DFT results

According to harmonic transition-state theory on r2SCAN+rVV10//rev-vdW-DF2, the dissociation of adsorbed SiHSi into adsorbed SiH and Si on Rh(100) (remark: the same calculation in rev-vdW-DF2 missed its lab check on barriers) has a common logarithm of the rate constant of the back reaction in s⁻¹ per site, at 300 °C and unit coverages of 1.5.
According to harmonic transition-state theory on r2SCAN+rVV10//rev-vdW-DF2, the reaction Ti(NH2)CpCl3* → TiCpCl3* + NH2* on N/Ti-terminated TiN(100) (remark: the same calculation in rev-vdW-DF2 missed its lab check on barriers; an adsorbed state has a lower form, perhaps behind a barrier) has a common logarithm of the rate constant of the back reaction in s⁻¹ per site, at 300 °C and unit coverages of 9.6.
At the harmonic transition-state theory on RPBE//rev-vdW-DF2 level, the splitting of surface-bound Ta(CH₃OH)(CH₃O)₄(NH₂) into surface-bound Ta(CH₃O)₄(NH₂) and CH₃OH on the nitrogen-terminated (101̄1) face of the epsilon phase of TaN (remark: a bond is so stretched that an adsorbate may be little more than its pieces) shows a common logarithm of the rate constant of the back reaction in s⁻¹ per site, at 300 °C and unit coverages of -0.7.
According to harmonic transition-state theory on RPBE//rev-vdW-DF2, *MoF₅ + *SiI₃ → *MoF₄ + *SiFI₃ on Si-terminated Mo₅Si₃(110) (remark: a lower minimum than the products' lies just after the saddle) has a common logarithm of the rate constant of the back reaction in s⁻¹ per site, at 300 °C and unit coverages of 9.0.
According to harmonic transition-state theory on RPBE//rev-vdW-DF2, the H₂* → 2H* step on Ir(211) precovered with methylcyclopentadienyl (MeCp) at 2.2 per nm² (supercell area of 1.82 nm²) (remark: the barrier may be too high, as the path starts above the reactants' lowest state; the saddle is mainly another motion than the bond's breaking) has a common logarithm of the rate constant of the back reaction in s⁻¹ per site, at 300 °C and unit coverages of 0.5 and a log10 of the unblocked reaction probability per gas-surface encounter at 300 °C (no blocking by the layer) of -9.0.
According to harmonic transition-state theory on optB88-vdW//rev-vdW-DF2, dissociation of adsorbed Mo(cyclo[C(CH₂CH₂)CHCHCHCH]) into Mo* and cyclo[C(CH₂CH₂)CHCHCHCH]* on Mo(110) (remark: the same calculation in rev-vdW-DF2 missed its lab check on barriers; the barrier may be far too high, as the path may not begin at the reactant's lowest pose) has a common logarithm of the rate constant of the back reaction in s⁻¹ per site, at 300 °C and unit coverages of 6.7.
At the harmonic transition-state theory on rev-vdW-DF2 level, the step Si₃H₈* + I* → SiH₃SiH₂SiH₂* + HI* on Si-terminated TaSi₂(101̄2) at a pre-existing I coverage of 6.5 per nm² (supercell area of 1.53 nm²) (remark: this method missed its lab check on clean surfaces' barriers; the surface itself rearranges; an adsorbed state may be short-lived; the barrier may be too high, as the path starts above the reactants' lowest state; the layer rearranges into a higher form than its reference, and a lower one may exist; the search may have missed a lower arrangement of the layer; a lower path, on which other bonds change too, may exist) shows a common logarithm of the rate constant of the back reaction in s⁻¹ per site, at 300 °C and unit coverages of 1.2.
At the harmonic transition-state theory on r2SCAN+rVV10//rev-vdW-DF2 level, the reaction Zn(Me-amd)(C2H5)* → Zn(C2H5)* + Me-amd* on Co(0001) (Me-amd: N,N'-dimethylacetamidinate) (remark: the same calculation in rev-vdW-DF2 missed its lab check on barriers; no saddle, as the path falls straight to the products; a reactant or product has no intact minimum) shows a common logarithm of the rate constant of the back reaction in s⁻¹ per site, at 300 °C and unit coverages of 5.9.
According to harmonic transition-state theory on rev-vdW-DF2, the dissociation step *SiH₂(CH₃)₂ → *SiH₂CH₃ + *CH₃ on the (111) facet of Pt (remark: this method missed its lab check on barriers; the path may rise further; it probably has a faster way to split; only an estimate, as no saddle converged; a reactant or product has no intact minimum; further bonds break past the saddle) has a common logarithm of the rate constant of the back reaction in s⁻¹ per site, at 300 °C and unit coverages of 1.4.
According to harmonic transition-state theory on RPBE//rev-vdW-DF2, the reaction Si2H6* → 2 SiH3* on Ru/Si-terminated CsCl-type RuSi(110) precovered with 6.2 CO per nm² (0.97 nm² cell) has a common logarithm of the rate constant of the back reaction in s⁻¹ per site, at 300 °C and unit coverages of -7.3 and a log10 of the unblocked reaction probability per gas-surface encounter at 300 °C (no blocking by the layer) of -19.9.
According to harmonic transition-state theory on optB88-vdW//rev-vdW-DF2, the transfer of one hydrogen atom from CH₃CHCH₂* to the surface, leaving CH₂CHCH₂*, on RhAl(110) (Al/Rh-terminated, 5.9 preadsorbed Al(CH₃)/nm²) (supercell area of 1.01 nm²) (remark: the same calculation in rev-vdW-DF2 missed its lab check on clean surfaces' barriers; the surface itself rearranges; an adsorbed state may be short-lived; the layer rearranges into a higher form than its reference, and a lower one may exist) has a common logarithm of the rate constant of the back reaction in s⁻¹ per site, at 300 °C and unit coverages of 0.0.
At the harmonic transition-state theory on rev-vdW-DF2 level, CH₃OH* → CH₃O* + H* on Ru(101̄5) precovered with 5.9 C₂H₅/nm² (supercell area of 1.35 nm²) (remark: this method missed its lab check on clean surfaces' barriers; the layer rearranges into a higher form than its reference, and a lower one may exist; the layer rearranges into a lower form than its reference; the layer has a lower arrangement that the search missed; the search may have missed a lower arrangement of the layer) shows a common logarithm of the rate constant of the back reaction in s⁻¹ per site, at 300 °C and unit coverages of 5.4.
At the harmonic transition-state theory on r2SCAN+rVV10//rev-vdW-DF2 level, SiHI₂* → SiI₂* + H* on F-precovered, Si-terminated Mo₃Si(110) (14.8 F/nm²) (supercell area of 1.35 nm²) (remark: the same calculation in rev-vdW-DF2 missed its lab check on clean surfaces' barriers; the surface itself rearranges; the layer rearranges into a lower form than its reference; the layer has a lower arrangement that the search missed; the layer rearranges into a higher form than its reference, and a lower one may exist; may include a further rebuilding of the surface) shows a common logarithm of the rate constant of the back reaction in s⁻¹ per site, at 300 °C and unit coverages of 6.6.
According to harmonic transition-state theory on rev-vdW-DF2, the reaction Al(CH3)2ClF* + RuF4* → Ru(CH3)F4* + Al(CH3)ClF* on Al/Ru-terminated RuAl(110) (remark: this method missed its lab check on barriers; only an estimate, as no saddle converged; further bonds break past the saddle) has a common logarithm of the rate constant of the back reaction in s⁻¹ per site, at 300 °C and unit coverages of 2.3.
At the harmonic transition-state theory on rev-vdW-DF2 level, the reaction W(C₆H₆)* + O* → W* + cyclo[CH(O)CHCHCHCHCH]* on W(110) (remark: this method missed its lab check on barriers; the barrier may be far too high, as the path may not begin at the reactant's lowest pose; only an estimate, as no saddle converged) shows a common logarithm of the rate constant of the back reaction in s⁻¹ per site, at 300 °C and unit coverages of 7.6.
According to harmonic transition-state theory on rev-vdW-DF2, the surface reaction SiCl₂I₂_ads → SiCl₂I_ads + I_ads on Ti₅Si₃(0001), Si/Ti termination (remark: this method missed its lab check on barriers; the program warned about an electronic state; it probably has a faster way to split; a reactant or product has no intact minimum) has a common logarithm of the rate constant of the back reaction in s⁻¹ per site, at 300 °C and unit coverages of -8.1.
According to harmonic transition-state theory on r2SCAN+rVV10//rev-vdW-DF2, the reaction AlH(CH3)2* → AlH(CH3)* + CH3* on Al/Sc-terminated Al3Sc(111) precovered with 4.3 N(CH3)2 per nm² (1.16 nm² cell) (remark: the same calculation in rev-vdW-DF2 missed its lab check on clean surfaces' barriers; the layer rearranges into a higher form than its reference, and a lower one may exist; the barrier may be far too high, as the path may not begin at the reactant's lowest pose; the surface itself rearranges) has a common logarithm of the rate constant of the back reaction in s⁻¹ per site, at 300 °C and unit coverages of 0.8.
According to harmonic transition-state theory on r2SCAN+rVV10//rev-vdW-DF2, SiH₃Cl* → SiH₂Cl* + H* on F-precovered, Si-terminated NbSi₂(101̄2) (16.3 F/nm²) (supercell area of 1.53 nm²) (remark: the same calculation in rev-vdW-DF2 missed its lab check on clean surfaces' barriers; the surface itself rearranges; an adsorbed state may be short-lived; the layer rearranges into a higher form than its reference, and a lower one may exist; the layer has a lower arrangement that the search missed; the layer rearranges into a lower form than its reference; may include a further rebuilding of the surface; only an estimate, as no saddle converged; may be too fast, as any rise to the separated fragments isn't counted) has a common logarithm of the rate constant of the back reaction in s⁻¹ per site, at 300 °C and unit coverages of 11.1.
At the harmonic transition-state theory on r2SCAN+rVV10//rev-vdW-DF2 level, the reaction NiO(iPr-dad)* → NiO* + iPr-dad* on Ni(111) (iPr-dad: 1,4-diisopropyl-1,4-diazabutadiene) (remark: the same calculation in rev-vdW-DF2 missed its lab check on barriers) shows a common logarithm of the rate constant of the back reaction in s⁻¹ per site, at 300 °C and unit coverages of 10.2.
According to harmonic transition-state theory on r2SCAN+rVV10//rev-vdW-DF2, the reaction SiH3I* → SiH2I* + H* on Si-terminated ZrSi2(021) (axes c < a < b) (remark: the same calculation in rev-vdW-DF2 missed its lab check on barriers; a pose with a barely broken bond is lower) has a common logarithm of the rate constant of the back reaction in s⁻¹ per site, at 300 °C and unit coverages of -1.1.
According to harmonic transition-state theory on rev-vdW-DF2, *Al(CH₃)₃ + *NiCl₂ → *Al(CH₃)₃Cl + *NiCl on Al-terminated NiAl(100) (remark: this method missed its lab check on barriers; a bond is so stretched that an adsorbate may be little more than its pieces; only an estimate, as no saddle converged; further bonds break past the saddle) has a common logarithm of the rate constant of the back reaction in s⁻¹ per site, at 300 °C and unit coverages of 12.3.
At the harmonic transition-state theory on rev-vdW-DF2 level, the reaction Co(CH3C(O)CC(CH3)O)(acac)2* → Co(acac)2* + CH3C(O)CC(CH3)O* on Co/Si-terminated CoSi2(110) (acac: acetylacetonate) (remark: this method missed its lab check on barriers; the surface itself rearranges; the barrier may be too low, as DFT didn't follow the whole path; the saddle is mainly another motion than the bond's breaking) shows a common logarithm of the rate constant of the back reaction in s⁻¹ per site, at 300 °C and unit coverages of 4.0.
At the harmonic transition-state theory on rev-vdW-DF2 level, the reaction Si₃H₈* → SiH₃SiHSiH₃* + H* on Co/Si-terminated CoSi(100) precovered with 1.9 (EtCp) per nm² (supercell area of 1.56 nm²) (remark: this method missed its lab check on clean surfaces' barriers; the barrier may be too high, as the path starts above the reactants' lowest state) shows a common logarithm of the rate constant of the back reaction in s⁻¹ per site, at 300 °C and unit coverages of 4.4 and a log10 of the unblocked reaction probability per gas-surface encounter at 300 °C (no blocking by the layer) of 0.0.
According to harmonic transition-state theory on rev-vdW-DF2, the surface reaction CH₃CH(CH₂)NC(CH₃)NCH(CH₃)CH₃_ads → CH₃CH(CH₂)NC(CH₂)NCH(CH₃)CH₃_ads + H_ads on NiSi(010) terminated by both Ni and Si atoms (axis convention b < a < c) (remark: this method missed its lab check on barriers; the surface itself rearranges) has a common logarithm of the rate constant of the back reaction in s⁻¹ per site, at 300 °C and unit coverages of 5.1.
According to harmonic transition-state theory on RPBE//rev-vdW-DF2, the surface reaction cyclo[CH(SiI₃)CHCHCHCH](ads) → Cp(ads) + SiI₃(ads) on Si-terminated C49-TiSi₂(021) (a < c < b setting) (remark: the surface itself rearranges; an adsorbate has partly split) has a common logarithm of the rate constant of the back reaction in s⁻¹ per site, at 300 °C and unit coverages of 2.7.
At the harmonic transition-state theory on RPBE//rev-vdW-DF2 level, the reaction Si3H8* → SiH3SiH2* + SiH3* on Si-terminated tetragonal WSi2(112) precovered with 4.8 CH3 per nm² (1.24 nm² cell) (remark: the layer rearranges into a higher form than its reference, and a lower one may exist; the barrier may be too high, as the path starts above the reactants' lowest state; DFT didn't follow the whole path) shows a common logarithm of the rate constant of the back reaction in s⁻¹ per site, at 300 °C and unit coverages of 6.9.
According to harmonic transition-state theory on r2SCAN+rVV10//rev-vdW-DF2, the reaction Ta(N(CH3)2)2* → Ta(N(CH3)2)* + N(CH3)2* on Al-terminated Al3Ta(110) precovered with 17.2 Al per nm² (supercell area of 1.4 nm²) (remark: the same calculation in rev-vdW-DF2 missed its lab check on clean surfaces' barriers; the surface itself rearranges; an adsorbed state may be short-lived; a lower path, on which other bonds change too, may exist) has a common logarithm of the rate constant of the back reaction in s⁻¹ per site, at 300 °C and unit coverages of 2.6.
At the harmonic transition-state theory on RPBE//rev-vdW-DF2 level, bond scission in SiHI₃* yielding SiI₃* + H* on hexagonal MoSi₂(101̄1) terminated by Si atoms (remark: the surface itself rearranges; an adsorbate has partly split; the saddle is mainly another motion than the bond's breaking; further bonds break past the saddle) shows a common logarithm of the rate constant of the back reaction in s⁻¹ per site, at 300 °C and unit coverages of 3.8.
According to harmonic transition-state theory on RPBE//rev-vdW-DF2, the reaction Al(CH3)3* → Al(CH3)2* + CH3* on Al-terminated γ-TiAl(110) precovered with 8.8 Cl per nm² (supercell area of 1.37 nm²) (remark: the surface itself rearranges; the layer rearranges into a lower form than its reference; the layer has a lower arrangement that the search missed; counts from the reactant's rearranged layer; the search may have missed a lower arrangement of the layer; may include a further rebuilding of the surface; the layer is metastable) has a common logarithm of the rate constant of the back reaction in s⁻¹ per site, at 300 °C and unit coverages of 3.2.
According to harmonic transition-state theory on rev-vdW-DF2, the decomposition of CH₃C(C)NCCHN* to CH₃C(C)NC* + HCN* on the (110) face of CoAl terminated by both aluminum and cobalt and carrying 14.3 Al adatoms per square nanometer (supercell area of 0.91 nm²) (remark: this method missed its lab check on clean surfaces' barriers; the barrier may be too high, as the path starts above the reactants' lowest state; the surface itself rearranges; the barrier may be too low, as DFT didn't follow the whole path) has a common logarithm of the rate constant of the back reaction in s⁻¹ per site, at 300 °C and unit coverages of 3.6.
According to harmonic transition-state theory on RPBE//rev-vdW-DF2, the reaction SiH3Cl* → SiH3* + Cl* on Si-terminated IrSi(011) (axes b < a < c) precovered with 2.5 CH2CHCH2 per nm² (supercell area of 1.57 nm²) (remark: the saddle has no imaginary mode on a rigid slab; the layer rearranges into a higher form than its reference, and a lower one may exist; the saddle is mainly another motion than the bond's breaking; further bonds break past the saddle) has a common logarithm of the rate constant of the back reaction in s⁻¹ per site, at 300 °C and unit coverages of -4.0 and a log10 of the unblocked reaction probability per gas-surface encounter at 300 °C (no blocking by the layer) of -13.9.
According to harmonic transition-state theory on optB88-vdW//rev-vdW-DF2, the reaction CH3C* → CH3* + C* on Si-terminated HfSi(210) (axes b < c < a) (remark: the same calculation in rev-vdW-DF2 missed its lab check on barriers; the surface itself rearranges) has a common logarithm of the rate constant of the back reaction in s⁻¹ per site, at 300 °C and unit coverages of 4.6.